Calculated properties

Crystal & Space group & System & Functional & Result \\
\hline
CuPt$_2$ & C2/m & Zn-on-Cu substitution (next to 2 Cu and 10 Pt), x_Zn = 25% & DFT-PBEsol & electronic density of states near the Fermi level (within about 0.4 eV) 0.792 states/eV per atom \\
Al$_5$GaSrBa$_4$ & P$\bar{6}$m2 & Zn-on-Ga substitution, 1-in-4 replacement & TM & electronic density of states near the Fermi level (within about 0.4 eV) 0.670 states/eV per atom \\
Zn$_2$AgMg$_5$ & I4/mcm & Cd-on-Zn substitution, x_Cd = 25% & N12 & electronic density of states near the Fermi level (within about 0.4 eV) 0.327 states/eV per atom \\
ReWNb$_2$Se$_8$ & Pmm2 & neutral Re antisite on the Nb site (site 2 of 2), periodic cell with 24 atoms & DFT-r2SCAN & electronic density of states near the Fermi level (within about 0.4 eV) 0.290 states/eV per atom; spin polarization near the Fermi level 5.34 %; total magnetic moment per cell 1.25 μB; largest single-site spin moment (m$_{max}$) 0.300 μB \\